{"formula": "ScGa2AlN4", "sg": "Pm", "xc": "GGA-PBE", "average volume per atom [Å3/atom]": 12.2}